Calculated properties

rev-vdW-DF2 predicts that the reaction NbCl5* → NbCl4* + Cl* on Si-terminated NbSi2(10-12) precovered with 5.2 I per nm² (1.53 nm² cell) (remark: this method missed its lab check on clean surfaces' barriers; only an estimate, as no saddle converged; it binds differently on the clean surface) has a change in transition-state energy from the clean surface, with both energies relative to the gas of 1.68 eV.

DD-r2SCAN gives the complex formed by a P-on-Si substitution and a Zr vacancy (P_Si–V_Zr) in zircon (ZrSiO4) (lowest formation energy configuration for each q) (remark: not checked against measurements) an algebraically smallest eigenvalue of Pij, the elastic dipole tensor, in the -3 charge state with EF at the valence-band edge (positive if the crystal expands) of 9.1 eV, an intermediate principal component of the defect elastic dipole in charge state -3, Fermi energy at the valence-band maximum, positive for a defect that expands the host of 13.1 eV and a maximum eigenvalue of the elastic dipole tensor Pij for q = -3 and EF = E_VBM (positive = expansive) of 14.3 eV.

DD-r2SCAN gives a Hg-on-Ti substitution (Hg_Ti) in rutile TiO2 [P42/mnm, no. 136] (spin state with total moment 0 μB for defect charge +2 and 1 μB for defect charge +1) (remark: one charge is never the lowest (negative U); depends on the cell's size; the host also self-traps holes; such barriers missed their lab check, and real ones can be far lower) a ΔEb for h⁺ capture (Marcus), initial charge state +1 of 0.00 eV.

r2SCAN+rVV10 predicts that a surface O atom (bonded to H and Zr, and to Al of the adsorbate; 0.9 Å above the adsorbate-free surface's top heavy atom) beside intact adsorbed AlEt3 on surface-hydroxylated m-ZrO2(-111) (4.5 OH_br/nm²) (surface coverage 0.75 nm⁻²) (remark: a bond of the surface opens) has a bonded O–H distance of 0.96 Å, a bonded O–Zr distance of 2.18 Å and a length of the O-Al bond to the adsorbed species of 1.87 Å.

DFT (r2SCAN) predicts that the complex formed by a B-on-Ga substitution and a B-on-Ga substitution (B_Ga–B_Ga) in GaN (charge +1, C1 symmetry, local vibrational mode: the highest of 13 found about its light atoms) (remark: further local modes may be missing) has a mode kinetic energy fraction on the defect B with the shorter nearest-neighbor B–N distance of 0.68, a proportion of the vibrational mode's kinetic energy carried by an N neighbour 1.52 Å away from the B of the defect (greater share of 2 such neighbours) of 0.14, a fraction of the mode's kinetic energy on an N atom 1.52 Å from the defect's B (smaller fraction of 2 such atoms) of 0.12 and a tilt of the oscillation direction away from the c-axis for the defect's boron with the smaller separation from its nearest nitrogen of 88 degrees.

rev-vdW-DF2 predicts that a bilayer of WSiGeN4 (N-Ge-N-W-N-Si-N from the bottom) on WSi2N4 midway between AbBcBbA BaAcAaB and AbBcBbA CbBaBbC stacking (stacking notation starts at the bottom, capitals mark anions, common in-plane lattice imposed on the layers) (remark: not checked against measurements) has a ΔE relative to AbBcBbA BaAcAaB stacking of 30.13 meV per unit cell, an interlayer gap Δz between the interfacial atomic planes of 3.041 Å and a ΔV (top vacuum − bottom vacuum) of 552.4 mV.

r2SCAN+rVV10 predicts that the etch step (*Ge)2(*GeH)Ge• + PF5(g) → (*Ge)2(*GeH)GeF + PF4(g) (the dangling bond taking F from PF5) on Ge(100)-(2×1):H with one H per dimer atom (cell area 1.28 nm²) (remark: a state is metallic, and so sensitive to the k-mesh; other bonds change too) has a change in the slab's outward dipole per simulation cell on going from the unreacted surface to the saddle point of -0.66 e Å, a Hirshfeld charge at the saddle point on the Ge atom taking part in the reaction of 0.10 e, a Hirshfeld charge at the saddle point on the P atom taking part in the reaction of 0.45 e and a Hirshfeld charge at the saddle point on the F atom taking part in the reaction of -0.31 e.

DFT (r2SCAN) gives an O atom (bonded to 3 Ga; to 1 In and 2 Ga without the defect; 2.54 Å from the defect) at interstitial H (charge -1; as H on metal; nearest metals Ga at 1.8 Å, In at 1.9 Å, Ga at 3.1 Å, Ga at 3.3 Å and Ga at 3.3 Å) in amorphous 1:3:2 indium-gallium-zinc oxide (remark: not checked against measurements; a learned potential made the glass; usually not the lowest form at this charge; includes a lasting rearrangement of the glass; without the cell's charged background, about 0.2 eV higher per unit of positive charge; with the core hole its sign may differ) an initial-state chemical shift of the O 1s binding energy from its mean in the defect-free film of -0.13 eV and an initial-state chemical shift of the O 1s XPS binding energy from the same atom's defect-free value of -0.17 eV.

TASK predicts that C_Si with additional H near the SiO2/Si(001) interface of model 3 (3.6 Å from interface 1 on the Si side) (remark: one site in one model; the same calculation in HSE06 missed its lab check) has an energy of the 0/-1 charge transition level above the valence-band maximum of silicon of 0.66 eV.

hybrid DFT (HSE06) gives O on C's site next to interstitial H in 4H-SiC [P63mc] (on the hexagonal site of C, net spin 0 μB at charge +3 and 1 μB at charge +2) (remark: one charge is never the lowest (negative U); the pair isn't bound at some charges; such values missed their lab check) a reorganization energy in charge state +3, from the optimized geometry of charge state +2 of 0.93 eV and a reorganization energy in charge state +2, from the optimized geometry of charge state +3 of 0.66 eV.

r2SCAN+rVV10 gives a bilayer of BiTeCl (Cl-Bi-Te from the bottom) on BiTeCl (Te-Bi-Cl from the bottom) with its upper layer shifted 5/12 of the cell's long diagonal from AbC CaB stacking (A/B/C lettering from the lowest plane up, upper case for anions, AbC AbC at a shift of 1/3) (remark: not checked against measurements) a relative energy with respect to AbC AbC stacking of 11.95 meV per unit cell and an interlayer gap Δz between the interfacial atomic planes of 2.823 Å.

DFT-PBEsol predicts that the band of the bend of CH bonded to two C and Hf (the 3rd highest in wavenumber of 4 such; 6 modes per cell) at the reacting site after the step O-H* + Hf(MeCp)2Me(OMe) → O-Hf(MeCp)2Me* + MeOH on α-cristobalite SiO2(101) surface with 4.9 single silanol groups per nm² (1.6 nm² surface cell) (remark: not checked against measurements; the product may have lower forms; rough, from few k-points) has an IR band intensity per simulation cell (sum over both field directions parallel to the surface) of 73 km/mol.

DD-PBE0 gives V_O in amorphous In-Ga-Zn-O (In:Ga:Zn = 1:1:4 at. ratio) (electron chemical potential at the CBM, ½O2 as the reservoir) (remark: a learned potential made the glass; not checked against measurements) a σEf at the most stable site, over samples, q = +2 of 0.20 eV.

DFT (r2SCAN) predicts that a Ga atom (bonded to 4 O; 3.93 Å from the defect) at an O vacancy (charge +2; the missing O was bonded to 1 Ga and 2 Zn; nearest metals Zn at 1.8 Å, Ga at 1.9 Å, Zn at 2.2 Å, Ga at 3.1 Å and Zn at 3.4 Å) in amorphous gallium zinc oxide with an atomic Ga:Zn ratio of 1:2 (remark: not checked against measurements; a learned potential made the glass; includes a lasting rearrangement of the glass; without the cell's charged background, about 0.2 eV higher per unit of positive charge; with the core hole its sign may differ) has an initial-state chemical shift of the Ga 1s binding energy from its mean in the defect-free film of -0.32 eV and an initial-state chemical shift of the Ga 1s XPS binding energy from the same atom's defect-free value of -0.09 eV.

r2SCAN on HSE06 geometries gives the complex formed by a Ti-on-Hf substitution and H in an interstitial position (Ti_Hf–H_i) in ordered Hf0.5Zr0.5O2 [Pc, no. 7] (polar orthorhombic phase, Hf and Zr in alternate (001) planes, charge -3, spin 1, about C1 symmetry, nucleus: O with 2 Zr at 2.12 to 2.19 Å, 1 Ti at 2.18 Å and 1 Hf at 2.19 Å, 2.18 Å from the atom with the most spin) an oxygen-17 quadrupole coupling constant (QCC) of -1.21 MHz and a local spin population from Voronoi analysis of 0.029 electrons.

binary-encounter-Bethe (BEB) theory on G0W0 levels//ωB97X-D3(BJ) predicts that gaseous AlCl2(OMe) (name: dichloro(methoxo)aluminium) (remark: not checked against measurements) has a total electron impact ionisation cross-section at 12 eV of 0.0582 Å², a total electron impact ionisation cross-section at 15 eV of 1.49 Å², a total electron impact ionisation cross-section at 20 eV of 4.75 Å², a total electron impact ionisation cross-section at 30 eV of 9.30 Å², a total electron impact ionisation cross-section at 50 eV of 13.0 Å² and a total electron impact ionisation cross-section at 70 eV of 13.7 Å².

DFT (r2SCAN) predicts that an O atom (bonded to 1 In and 2 Ga; 3.23 Å from the defect) at an O vacancy (charge 0; the missing O was bonded to 1 In, 1 Ga and 1 Zn; nearest metals Ga at 1.7 Å, Zn at 1.7 Å, In at 2.9 Å, Ga at 3.1 Å and Ga at 3.2 Å) in amorphous 1:2:1 indium-gallium-zinc oxide (remark: not checked against measurements; a learned potential made the glass; includes a lasting rearrangement of the glass; with the core hole its sign may differ) has an initial-state chemical shift of the O 1s binding energy from its mean in the defect-free film of 0.70 eV and an initial-state chemical shift of the O 1s XPS binding energy from the same atom's defect-free value of 0.09 eV.

HISS gives an As dangling bond (backed by three Ga) with added OH near the interface of HfO2 on GaAs(110) (1.1 Å deep in GaAs from interface 2, the bottom (110) face of GaAs in contact with HfO2) (remark: one site in one model; the site was built around H, so may be tight; a lower structure may be missing; the passivant doesn't stay bonded at the defect; the defect moves or rebonds away from this site; its depth differs with its charge; not checked against measurements) a passivation reaction energy (negative if exothermic) exchanging atoms with O2 molecules and H2 molecules at a Fermi level at mid-gap of GaAs of -3.77 eV and a passivation ΔE (exothermic negative) for reaction with H2O giving off 1/2 H2, Fermi level at gap center of GaAs of -1.01 eV.

PBEsol on r2SCAN+rVV10 geometries predicts that a free-standing (111) film of 6 cation layers cut from polar orthorhombic (Pca21) ZrO2 (polar axis c, with 1 × (OH⁻ added on the positive face and H⁺ added on the negative face), doped with 1 Al for Zr and 1 interstitial H per 46 Å² cell, dopants in the outermost cation layer at the polarization's positive face) (remark: not checked against measurements; sensitive to the arrangement of H) has a dopant-induced shift in the vacuum-level step ΔE_vac (P+ surface minus P− surface) of 0.26 eV.

DFT-PBEsol gives the band of the skeletal bend at N bonded to two C, Ru and Ta (mixed with the Ta-N stretch of N bonded to two C, Ru and Ta; rock of CH3 bonded to N; the higher in wavenumber of 2 such; 2 modes per cell) at the reacting site after the step Ta(NMe2)5 → Ta(NMe2)4* + NMe2* on bare Ru(0001) (1.0 nm² cell) (remark: not checked against measurements; another conformer than in r2SCAN+rVV10; the product may have lower forms) an absolute IR intensity A per cell (E-field perpendicular to the surface) of 0.2 km/mol.

rev-vdW-DF2 predicts that SiCl4 on O-precovered (12.3 O/nm²) Ru/Si-terminated CsCl-type RuSi(110) (supercell area of 0.97 nm²) (remark: the surface itself rearranges; the layer rearranges into a lower form than its reference; an adsorbed state may be short-lived; the layer has a lower arrangement that the search missed; the search may have missed a lower arrangement of the layer; may include a further rebuilding of the surface) has a net Bader charge of the adsorbate of 0.01 e, a work function shift upon adsorption of -0.05 eV and a top harmonic vibrational frequency of the adsorbed species of 592 1/cm.

r2SCAN+rVV10//rev-vdW-DF2 gives the elementary step SiH4(ads) + Cl(ads) → SiH3(ads) + HCl(ads) on Si-terminated CoSi2(111) at a precoverage of 9.9 Cl nm⁻² (supercell area of 1.12 nm²) (remark: the same calculation in rev-vdW-DF2 missed its lab check on clean surfaces' barriers; the surface itself rearranges; the layer rearranges into a lower form than its reference; an adsorbed state may be short-lived; the layer has a lower arrangement that the search missed; the barrier may be too high, as the path starts above the reactants' lowest state; the layer rearranges into a higher form than its reference, and a lower one may exist; may include a further rebuilding of the surface) an activation barrier for the back reaction starting from separately adsorbed products of 2.36 eV.

HSE06 on r2SCAN+rVV10 geometries predicts that magnesium and tantalum co-doped tetragonal-phase HfO2 (P42/nmc), at 3.12% and 6.25% of cation sites, respectively (σ = 0, single SQS configuration, Hf29Ta2MgO64) (remark: not checked against measurements) has a HOMO energy relative to the polar Pca2_1 phase, anion-aligned of -0.18 eV and a conduction band minimum relative to that of the polar Pca21 phase (aligned at the anions) of 0.08 eV.

RPBE on rescaled r2SCAN geometries gives a pair of H atoms occupying interstitial sites in Al [Fm-3m, no. 225] (pair at 4.00 Å in a cell of 108 lattice sites, no bridging host atoms, 4 Al in the first shell of each H) (remark: not checked against measurements) an Eb (positive if bound) of -0.004 eV.